Computed values

## ordered Si0.5Ge0.5(0 1 0) surface in Imm2, H-terminated 5.9 Å slab
PBE results
distance between the film's outermost nuclei other than H: 3.942 Å
shortest distance between two atoms other than H: 2.357 Å

## silicon-I(0 0 1) surface, H-terminated 9.5 Å slab
PBEsol results
distance between the film's outermost nuclei other than H: 8.089 Å
shortest distance between two atoms other than H: 2.338 Å

## 2H-germanium(11-20) surface, H-terminated 4.1 Å slab
PBE results
distance between the film's outermost nuclei other than H: 1.930 Å
shortest distance between two atoms other than H: 2.450 Å

## 3C-SiC in F-43m, (110) surface, 7.7 Å film, hydrogen-capped
PBEsol results
distance between the film's outermost nuclei other than H: 6.135 Å
shortest distance between two atoms other than H: 1.868 Å